Calculated properties

## Ca1 Ni1 Rh1 [Imma]
r2SCAN results
Ca 3d partial density of states at the Fermi level per eV per Ca atom: 0.10
Ni 3d partial density of states at the Fermi level per eV per Ni atom: 0.77
Rh 4d partial density of states at the Fermi level per eV per Rh atom: 0.77

## Ag2 Bi1 La1 O2 S2 [P4mm]
r2SCAN + SOC results
valence-band spin splitting Δ_v: 9 meV
linear-in-k valence-band spin-splitting parameter: 0.26 eV Å
CB spin splitting: 0.00 meV
k-linear conduction-band spin-splitting coefficient: 0.11 eV Å